Relaxed structures from a DFT study of As on N's site at the perfect basal screw dislocation in GaN (P63mc)

They can include metastable forms and reference structures, such as a clean host or a free molecule. Learned potentials proposed many of the starting structures, and made any amorphous part.

The defect in the dipole's cell (AsGa288N287, charge +2), relaxed in r2SCAN:
576
Lattice="16.6421 -15.5336 1.5917 16.5744 15.5336 -1.592 0 0 12.7345" pbc="T T T"
N 23.267 7.476 -0.725
Ga 10.375 8.071 -0.618
N 12.211 7.45 -0.465
Ga 21.427 8.105 -0.539
N 21.433 10.051 -0.505
Ga 12.223 10.668 -0.47
N 21.426 4.907 -0.448
Ga 12.226 5.496 -0.413
N 17.745 7.455 -0.417
Ga 15.905 8.088 -0.399
N 15.904 10.039 -0.394
Ga 17.743 10.68 -0.397
N 15.914 4.862 -0.319
Ga 17.747 5.508 -0.338
N 17.734 12.63 -0.317
Ga 15.9 13.264 -0.284
N 12.206 2.267 -0.188
N 17.733 2.27 -0.156
Ga 15.895 2.914 -0.155
N 15.919 -0.32 0.131
N 21.349 -0.333 0.111
Ga 17.74 0.325 0.1
Ga 12.235 0.321 0.177
N 3.862 2.279 0.214
Ga 29.751 2.92 0.195
N 17.746 -2.913 0.316
Ga 15.907 -2.269 0.293
N 26.03 2.296 0.302
N 12.24 -2.909 0.384
Ga 21.421 -2.27 0.403
N 10.426 -0.316 0.375
Ga 10.407 -2.26 0.527
N 10.4 -5.479 0.639
Ga 23.277 -4.89 0.644
Ga 7.611 2.907 0.564
N 7.613 4.864 0.622
Ga 26.076 5.55 0.585
N 23.283 -2.872 0.663
Ga 24.271 3.04 0.793
Ga 6.698 -4.838 0.924
N 24.236 4.937 0.891
Ga 24.202 8.103 0.856
N 27.015 -5.499 0.963
N 6.688 -2.886 0.958
Ga 9.444 5.491 0.973
N 9.426 7.46 0.963
Ga 27.023 -2.251 1.094
N 20.509 7.458 1.074
Ga 13.144 8.082 1.132
N 13.141 10.035 1.126
Ga 20.506 10.684 1.106
N 28.841 -2.913 1.234
Ga 4.853 -2.266 1.173
N 9.393 2.257 1.243
N 13.154 4.859 1.199
Ga 20.512 5.516 1.164
N 14.981 7.45 1.192
Ga 18.667 8.094 1.168
N 18.667 10.042 1.184
Ga 14.985 10.672 1.2
N 27.011 -0.309 1.277
Ga 6.643 0.354 1.317
N 20.502 2.247 1.332
N 18.682 4.86 1.257
Ga 14.989 5.5 1.26
N 14.973 12.623 1.292
Ga 18.66 13.267 1.282
N 4.838 -0.315 1.395
Ga 28.865 0.324 1.429
Ga 13.138 2.911 1.394
Ga 18.659 2.912 1.411
N 32.535 -0.32 1.473
Ga 1.151 0.326 1.49
N 14.973 2.269 1.451
N 15.002 -13.265 1.731
N 18.685 -0.328 1.721
Ga 14.991 0.322 1.705
Ga 20.509 0.312 1.723
Ga 18.681 -12.615 1.759
N 13.171 -0.319 1.783
N 28.81 2.268 1.78
Ga 4.796 2.926 1.845
N 18.695 -10.663 1.917
Ga 15.014 -10.03 1.921
N 14.999 -2.91 1.903
Ga 18.646 -2.277 1.896
Ga 27.005 2.968 1.915
N 13.176 -10.67 1.98
Ga 20.53 -10.027 2.007
N 15.002 -8.082 1.992
Ga 18.676 -7.457 2.012
N 18.675 -5.505 2.001
Ga 14.997 -4.859 1.991
N 20.488 -2.946 1.974
Ga 13.16 -2.267 1.95
Ga 9.441 0.324 1.958
N 6.592 2.25 2.029
N 20.526 -8.07 2.104
Ga 13.164 -7.437 2.054
N 13.162 -5.492 2.068
Ga 20.504 -4.897 2.061
As 24.038 0.555 2.104
N 26.994 4.888 2.144
N 9.471 -8.051 2.212
Ga 9.468 -4.845 2.247
N 9.459 -2.897 2.159
Ga 6.662 5.49 2.202
Ga 24.234 -7.445 2.318
N 24.229 -5.419 2.312
Ga 24.23 -2.689 2.293
N 7.63 -5.482 2.494
Ga 7.636 -2.249 2.541
N 23.365 2.32 2.522
Ga 23.293 5.496 2.534
N 23.275 7.444 2.47
Ga 26.126 -4.905 2.557
N 10.39 4.86 2.602
Ga 10.379 8.06 2.575
Ga 21.439 8.096 2.649
N 26.072 -2.905 2.661
N 21.467 4.831 2.739
N 12.215 7.446 2.717
N 21.437 10.044 2.679
Ga 12.232 10.663 2.718
N 3.921 -2.9 2.765
Ga 29.786 -2.27 2.848
N 7.685 -0.305 2.758
Ga 10.378 2.91 2.831
Ga 12.228 5.493 2.769
Ga 17.75 5.501 2.843
N 17.746 7.449 2.764
Ga 15.907 8.086 2.783
N 15.905 10.036 2.789
Ga 17.745 10.676 2.787
Ga 21.447 2.88 2.867
N 15.916 4.86 2.862
N 17.736 12.627 2.866
Ga 15.902 13.262 2.9
N 29.778 -0.319 3.018
Ga 3.902 0.34 3.035
Ga 26.28 0.474 2.97
N 12.205 2.267 2.994
N 17.737 2.263 3.023
Ga 15.899 2.912 3.025
N 2.077 -0.317 3.056
Ga 31.617 0.322 3.081
N 17.757 -13.261 3.328
Ga 15.928 -12.621 3.337
N 15.923 -0.322 3.312
Ga 17.746 0.32 3.287
N 21.34 -0.443 3.442
Ga 12.234 0.321 3.359
N 3.861 2.277 3.396
Ga 29.752 2.919 3.385
N 15.932 -10.672 3.5
Ga 17.768 -10.035 3.515
N 17.758 -2.913 3.51
Ga 15.911 -2.271 3.48
N 21.464 -10.651 3.6
Ga 12.262 -10.015 3.594
N 17.76 -8.086 3.597
Ga 15.92 -7.447 3.585
N 15.92 -5.497 3.585
Ga 17.752 -4.867 3.586
N 12.239 -2.912 3.567
Ga 21.271 -2.389 3.614
N 10.425 -0.317 3.557
N 26.115 2.345 3.584
N 12.239 -8.072 3.653
Ga 21.449 -7.46 3.713
N 21.446 -5.482 3.699
Ga 12.237 -4.857 3.666
Ga 10.406 -2.261 3.71
Ga 7.609 2.905 3.746
Ga 10.4 -7.434 3.801
N 10.399 -5.488 3.828
N 7.612 4.861 3.802
Ga 26.06 5.493 3.795
N 23.299 -8.07 3.886
Ga 23.272 -4.918 3.922
N 23.246 -2.793 3.919
Ga 23.184 -0.517 3.955
Ga 24.205 8.094 4.042
Ga 6.699 -4.84 4.109
N 6.688 -2.887 4.142
N 24.226 4.819 4.112
N 27.028 -5.514 4.155
Ga 24.274 2.865 4.151
Ga 9.446 5.482 4.159
N 9.434 7.444 4.152
N 20.512 7.44 4.248
Ga 27.04 -2.266 4.315
Ga 20.52 5.491 4.334
Ga 13.145 8.078 4.317
Ga 18.671 8.086 4.348
N 13.144 10.03 4.313
Ga 20.507 10.68 4.288
N 28.857 -2.919 4.413
Ga 4.853 -2.268 4.357
N 9.392 2.255 4.424
N 13.154 4.857 4.382
N 18.682 4.859 4.436
Ga 14.989 5.498 4.441
N 14.983 7.448 4.374
N 18.669 10.036 4.367
Ga 14.988 10.668 4.385
N 27.079 -0.324 4.511
Ga 6.642 0.353 4.501
N 20.502 2.243 4.508
N 14.981 12.617 4.476
Ga 18.661 13.265 4.466
N 4.837 -0.317 4.578
N 14.973 2.268 4.63
Ga 13.138 2.91 4.575
Ga 18.662 2.914 4.585
N 32.537 -0.322 4.655
Ga 1.153 0.325 4.673
Ga 28.906 0.327 4.655
N 15.003 -13.265 4.914
Ga 18.68 -12.617 4.942
N 18.652 -0.329 4.922
Ga 14.99 0.321 4.885
Ga 20.46 0.328 4.948
N 13.169 -0.321 4.965
N 28.848 2.266 4.983
Ga 4.795 2.922 5.029
N 18.693 -10.666 5.101
Ga 15.014 -10.032 5.106
N 14.998 -2.911 5.087
Ga 13.158 -2.269 5.133
Ga 18.641 -2.278 5.114
Ga 9.44 0.322 5.14
N 13.174 -10.67 5.165
Ga 20.528 -10.032 5.191
N 15.002 -8.083 5.176
Ga 18.675 -7.46 5.199
Ga 13.165 -7.438 5.239
N 18.669 -5.51 5.19
Ga 14.996 -4.859 5.175
N 20.477 -2.954 5.249
N 6.592 2.248 5.212
Ga 27.045 2.951 5.17
N 20.524 -8.078 5.288
N 13.162 -5.494 5.252
Ga 20.497 -4.901 5.298
N 9.457 -2.899 5.342
N 9.465 -8.091 5.403
Ga 9.467 -4.846 5.431
N 27.006 4.879 5.361
Ga 6.662 5.478 5.389
Ga 24.239 -7.471 5.51
N 24.245 -5.489 5.499
N 24.354 -0.496 5.457
Ga 24.327 -2.41 5.64
N 23.275 7.436 5.65
N 7.632 -5.49 5.677
Ga 26.117 -4.912 5.749
Ga 7.636 -2.25 5.724
Ga 23.281 5.487 5.713
N 10.392 4.852 5.787
Ga 10.378 8.059 5.767
Ga 21.436 8.087 5.826
N 26.136 -2.969 5.862
N 3.922 -2.903 5.948
N 7.684 -0.307 5.941
N 23.232 2.18 5.851
N 21.447 4.851 5.926
N 12.217 7.443 5.901
N 17.746 7.45 5.945
N 21.437 10.038 5.86
Ga 12.227 10.653 5.906
Ga 29.795 -2.281 6.039
Ga 10.378 2.905 6.015
N 15.912 4.862 6.044
Ga 12.227 5.491 5.952
Ga 17.748 5.502 6.022
Ga 15.906 8.085 5.966
N 15.905 10.034 5.974
Ga 17.746 10.674 5.969
N 17.739 12.624 6.05
Ga 26.103 0.313 6.107
Ga 21.431 2.903 6.064
Ga 15.905 13.259 6.086
N 2.078 -0.319 6.24
N 29.806 -0.334 6.221
Ga 3.903 0.337 6.219
N 12.205 2.264 6.177
N 17.73 2.27 6.199
Ga 15.893 2.914 6.205
Ga 31.632 0.319 6.274
N 17.759 -13.263 6.511
Ga 15.931 -12.622 6.521
N 15.908 -0.322 6.5
Ga 12.232 0.319 6.54
Ga 17.725 0.328 6.476
N 21.459 -0.348 6.565
N 3.862 2.273 6.581
Ga 29.773 2.918 6.58
N 15.933 -10.673 6.684
Ga 17.769 -10.035 6.7
N 17.739 -2.917 6.704
Ga 15.902 -2.271 6.669
N 10.423 -0.319 6.739
N 26.025 2.236 6.716
N 21.462 -10.657 6.784
Ga 12.266 -10.016 6.785
N 12.24 -8.073 6.837
N 17.761 -8.086 6.785
Ga 15.921 -7.448 6.77
N 15.916 -5.499 6.771
Ga 12.235 -4.86 6.849
Ga 17.747 -4.868 6.775
N 12.237 -2.914 6.75
Ga 21.445 -2.3 6.815
Ga 23.261 0.34 6.756
Ga 21.454 -7.472 6.902
N 21.455 -5.519 6.886
Ga 10.405 -2.262 6.892
Ga 7.611 2.9 6.932
Ga 10.398 -7.442 6.981
N 10.398 -5.494 7.009
N 7.614 4.853 6.989
Ga 26.059 5.513 6.982
N 23.301 -8.094 7.075
Ga 23.288 -4.913 7.094
N 23.268 -2.967 7.108
Ga 24.201 8.098 7.221
Ga 6.698 -4.842 7.29
N 6.688 -2.89 7.325
Ga 24.236 2.915 7.306
N 24.227 4.851 7.296
Ga 9.448 5.477 7.344
N 9.436 7.432 7.34
N 27.025 -5.522 7.352
N 20.506 7.453 7.432
Ga 4.853 -2.269 7.54
Ga 27.055 -2.287 7.506
Ga 20.505 5.507 7.515
Ga 13.144 8.077 7.502
Ga 18.666 8.091 7.53
N 13.145 10.027 7.501
Ga 20.506 10.68 7.47
N 28.872 -2.932 7.606
N 9.395 2.253 7.61
N 13.151 4.859 7.567
N 18.67 4.866 7.62
Ga 14.987 5.499 7.624
N 14.982 7.449 7.558
N 18.667 10.04 7.551
Ga 14.985 10.668 7.569
N 27.064 -0.343 7.663
Ga 6.643 0.351 7.685
N 20.471 2.258 7.693
N 14.981 12.618 7.663
Ga 18.661 13.264 7.65
N 4.837 -0.318 7.763
N 32.546 -0.326 7.847
Ga 28.876 0.318 7.822
N 14.968 2.27 7.812
Ga 13.134 2.911 7.759
Ga 18.644 2.92 7.768
Ga 1.158 0.324 7.86
N 15.019 -13.268 8.105
Ga 18.682 -12.619 8.126
N 13.16 -0.321 8.148
N 18.669 -0.327 8.084
Ga 14.977 0.323 8.068
Ga 20.482 0.33 8.086
N 28.824 2.262 8.153
Ga 4.796 2.921 8.213
N 18.694 -10.668 8.285
Ga 15.019 -10.03 8.292
N 14.99 -2.913 8.272
Ga 13.154 -2.269 8.317
Ga 18.668 -2.277 8.279
Ga 9.442 0.322 8.324
Ga 27.002 2.913 8.31
N 13.184 -10.672 8.352
Ga 20.529 -10.035 8.377
N 15.002 -8.083 8.361
Ga 18.684 -7.452 8.382
Ga 13.164 -7.441 8.424
N 13.16 -5.495 8.437
N 18.684 -5.5 8.371
Ga 14.993 -4.861 8.359
N 20.509 -2.917 8.395
N 24.316 -0.341 8.415
N 6.592 2.245 8.398
N 20.525 -8.085 8.477
Ga 20.517 -4.873 8.456
N 9.458 -2.898 8.525
N 26.998 4.854 8.528
N 9.464 -8.078 8.588
Ga 9.467 -4.846 8.612
Ga 6.662 5.477 8.572
Ga 24.242 -7.475 8.695
N 24.25 -5.518 8.681
Ga 24.251 -2.28 8.677
N 23.269 7.454 8.831
N 7.631 -5.487 8.859
Ga 26.088 -4.878 8.924
Ga 7.636 -2.251 8.907
Ga 23.269 5.51 8.891
Ga 10.375 8.073 8.942
N 26.072 -2.921 9.033
N 23.192 2.234 9.01
N 10.393 4.85 8.973
Ga 21.431 8.1 9.009
N 21.435 10.047 9.045
N 3.922 -2.903 9.131
N 7.686 -0.308 9.124
N 21.432 4.876 9.109
Ga 12.226 5.494 9.137
N 12.213 7.447 9.087
N 17.742 7.456 9.13
Ga 12.219 10.662 9.084
Ga 29.794 -2.278 9.224
Ga 26.065 0.318 9.243
Ga 10.38 2.905 9.201
Ga 21.394 2.932 9.241
N 15.907 4.864 9.228
Ga 17.739 5.509 9.205
Ga 15.903 8.088 9.15
N 15.904 10.037 9.159
Ga 17.743 10.678 9.153
N 17.736 12.628 9.235
Ga 15.902 13.262 9.27
N 2.081 -0.319 9.427
N 29.795 -0.329 9.394
Ga 3.904 0.338 9.405
N 12.208 2.265 9.363
N 17.716 2.27 9.381
Ga 15.884 2.916 9.388
Ga 31.622 0.32 9.453
Ga 17.717 0.326 9.636
N 17.765 -13.264 9.698
Ga 15.94 -12.621 9.709
N 15.903 -0.323 9.674
N 21.43 -0.324 9.729
Ga 12.233 0.321 9.727
Ga 29.76 2.918 9.75
Ga 15.908 -2.271 9.845
Ga 23.226 0.367 9.764
N 3.864 2.275 9.767
N 15.939 -10.672 9.87
Ga 17.772 -10.032 9.883
Ga 17.752 -4.865 9.949
N 12.236 -2.911 9.935
N 17.748 -2.915 9.872
N 10.424 -0.317 9.925
N 26.007 2.251 9.884
N 21.463 -10.661 9.968
Ga 12.258 -10.026 9.964
N 12.236 -8.079 10.021
N 17.763 -8.082 9.966
Ga 15.923 -7.446 9.952
N 15.92 -5.497 9.952
Ga 12.236 -4.856 10.033
Ga 21.444 -2.28 9.977
Ga 21.46 -7.458 10.078
N 21.465 -5.501 10.058
Ga 10.405 -2.26 10.076
Ga 7.612 2.904 10.117
Ga 26.059 5.523 10.147
Ga 10.399 -7.431 10.163
N 10.398 -5.486 10.192
Ga 23.298 -4.864 10.233
N 23.281 -2.904 10.238
N 7.615 4.858 10.175
N 23.298 -8.098 10.26
Ga 24.223 2.95 10.441
Ga 24.203 8.11 10.4
N 27.016 -5.503 10.526
Ga 6.698 -4.838 10.473
N 6.688 -2.886 10.508
N 24.225 4.881 10.464
Ga 9.448 5.483 10.524
N 9.433 7.442 10.517
N 20.501 7.468 10.616
Ga 4.853 -2.268 10.723
Ga 27.03 -2.268 10.66
Ga 20.491 5.528 10.695
N 14.981 7.451 10.744
Ga 13.143 8.082 10.684
Ga 18.661 8.098 10.715
N 13.141 10.034 10.681
N 18.665 10.045 10.735
Ga 20.504 10.684 10.654
N 28.853 -2.922 10.785
N 27.043 -0.321 10.825
N 9.395 2.255 10.796
N 13.152 4.86 10.752
N 18.662 4.873 10.802
Ga 14.988 5.501 10.811
Ga 14.983 10.672 10.752
N 14.972 12.622 10.846
Ga 18.661 13.267 10.834
N 4.839 -0.317 10.947
Ga 6.644 0.353 10.869
N 20.448 2.275 10.876
Ga 13.137 2.912 10.946
Ga 18.624 2.928 10.949
N 32.539 -0.322 11.028
Ga 1.153 0.326 11.043
Ga 28.861 0.323 10.989
N 14.973 2.271 11.002
N 18.63 -0.331 11.25
Ga 20.417 0.342 11.225
N 15.01 -13.266 11.283
Ga 18.684 -12.617 11.311
N 13.169 -0.319 11.334
Ga 14.989 0.323 11.254
N 28.821 2.267 11.327
Ga 4.797 2.927 11.397
N 13.182 -10.671 11.531
N 18.696 -10.665 11.469
Ga 15.017 -10.03 11.472
N 15.002 -8.082 11.543
Ga 14.996 -4.859 11.541
N 14.994 -2.91 11.452
Ga 13.158 -2.267 11.5
Ga 18.662 -2.279 11.45
N 24.306 -0.304 11.515
Ga 9.442 0.324 11.509
Ga 27.01 2.94 11.457
Ga 20.531 -10.03 11.556
Ga 18.683 -7.45 11.563
Ga 13.165 -7.44 11.604
N 13.162 -5.494 11.619
N 18.683 -5.498 11.552
Ga 20.514 -4.87 11.618
N 20.509 -2.918 11.56
N 6.592 2.249 11.582
N 20.527 -8.078 11.654
N 9.459 -2.893 11.709
N 27.001 4.876 11.696
N 9.465 -8.068 11.766
N 24.245 -5.495 11.845
Ga 9.468 -4.839 11.795
Ga 24.253 -2.237 11.802
Ga 6.665 5.489 11.755
Ga 24.241 -7.463 11.863
N 7.632 -5.477 12.042
Ga 26.084 -4.857 12.096
Ga 7.636 -2.248 12.091
N 23.18 2.349 12.119
Ga 23.264 5.54 12.057
N 26.058 -2.897 12.211
N 10.39 4.858 12.157
N 3.921 -2.899 12.315
N 7.686 -0.305 12.309
Ga 29.783 -2.275 12.4
Ga 26.053 0.365 12.393
Ga 10.38 2.91 12.385
Ga 21.37 2.978 12.405
N 2.079 -0.316 12.609
N 29.782 -0.324 12.568
Ga 3.903 0.341 12.587
Ga 31.616 0.322 12.633
Ga 23.05 0.485 12.654
N 17.759 -13.261 12.881
Ga 15.931 -12.62 12.89
N 15.935 -10.672 13.052
Ga 12.262 -10.017 13.141
Ga 17.77 -10.033 13.064
N 17.762 -8.082 13.147
Ga 15.921 -7.446 13.134
N 15.919 -5.497 13.135
Ga 17.751 -4.865 13.131
N 21.466 -10.65 13.152
N 12.239 -8.072 13.203
N 21.456 -5.501 13.231
Ga 12.239 -4.854 13.215
Ga 21.455 -7.464 13.255
Ga 10.403 -7.422 13.341
N 23.303 -8.074 13.443
